Calculated properties

r²SCAN+rVV10 gives triclinic SbPO2F6 (P-1) an atomic volume of 14 Å^3/atom.